FeSnSe3 (P-1)
functional: HSE06+D3
heat of formation: -0.53 eV/atom

GaRhF6 (P21/c)
functional: r2SCAN meta-GGA
heat of formation: -2.35 eV/atom

CaC2 (C2/m)
functional: DD-r²SCANH
lowest direct band-to-band transition energy minus band gap in DD-r2SCANH: 0.26 eV

ZnFe2GeN4 (I-42m)
functional: r2SCAN meta-GGA
atomic volume: 11.3 Å3/atom

Ba2Al2Te5 (R-3m)
functional: r2SCAN meta-GGA
atomic volume: 38.3 Å3/atom

YNiSb (F-43m), (210) face, no spin
functional: r2SCAN meta-GGA
surface energy σ: 1.42 J m⁻²

AlPO4-34 (R-3)
functional: r2SCAN meta-GGA
bulk modulus B: 51 GPa
measured: AlPO4 (berlinite, P3121): bulk modulus = 36 GPa (single crystal, isothermal, K' assumed 4, diamond anvil cell XRD)

InSe (I4/m)
functional: G₀W₀@r²SCAN (with r²SCAN's spin-orbit coupling added)
calculated spin-orbit-corrected G0W0 minimum direct gap: 2.33 eV
lowest direct bandgap relative to the fundamental bandgap (one-shot GW with spin-orbit interaction): 0.04 eV

LaPdSb (P63mc)
functional: r2SCAN meta-GGA
atomic volume: 25.5 Å3/atom

Co2As (Pnma)
functional: r2SCAN meta-GGA
net magnetic moment μ: 0.00 μ_B/atom

Ir5Bi (P-1)
functional: r2SCAN meta-GGA
atomic volume: 18.3 Å3/atom

GaP3N6 (P-1)
functional: r²SCAN+rVV10
net magnetic moment μ: 0.00 μ_B/atom

Cs10CrO5(N3)5F (P1)
functional: HSE06 hybrid DFT
calculated E_gap: 1.65 eV

Li2Mn2GaTe5 (C2)
functional: r2SCAN meta-GGA
atomic volume: 30.6 Å3/atom

Y2Sc2ZrP3 (P212121)
functional: r²SCAN+rVV10
net magnetic moment μ: 0.00 μ_B/atom

Ni2Sc2O5 (Cmcm)
functional: r²SCAN+U
atomic volume: 10.2 Å3/atom

Zr3Mn3N (Fd-3m)
functional: r2SCAN meta-GGA
calculated E_gap: 0.00 eV

Re(NH3)2O(OH)2·2H2O (P-1)
functional: HSE06+D3
remark: the magnetic order is undecided
net magnetic moment μ: 0.05 μ_B/atom

Li2MnNb2O5 (R3m)
functional: HSE06 hybrid DFT
calculated E_gap: 1.81 eV

SrMnSiO5 (P63/mmc)
functional: r²SCAN+U
atomic volume: 11.3 Å3/atom

LaCr3As3 (P21/m)
functional: r²SCAN+rVV10
atomic volume: 19.3 Å3/atom

Ga6Se (Pmna)
functional: r2SCAN meta-GGA
heat of formation: -0.14 eV/atom

TiVO4(NO3) (P21/c)
functional: r²SCAN+rVV10
heat of formation: -1.95 eV/atom

Co3Pd4 (I4/mmm)
functional: r2SCAN meta-GGA
bulk modulus B: 186 GPa